Calculated properties

With HISS, we obtain for a (101) film of NiCuIn4 (about 7 Å thick ({111} on the underlying cubic axes)) (remark: doubtful) a work function of 4.19 eV.
With DFT (r2SCAN), we obtain for the (001) surface of NiPt in I41/amd (5.7 Å film) (remark: doubtful) a work function of 5.29 eV.
Calculations on substitutional Al on the Si site in YSi2 in P6/mmm (1 out of 24) with hybrid DFT (HSE06) (remark: doubtful: it includes the strain energy of another functional's geometry) yield a substitution energy of -0.29 eV.
With r2SCAN+SOC, we obtain for Cs2CuAuCl6 (100) in I4/mmm (film thickness 14.2 Å) an E_surf of 0.15 J m-2.